compound, method, energy from the start [eV]
"Si: silicon with 3 Si removed, in charge state −2, structure 9f13fd", r²SCAN, -1.84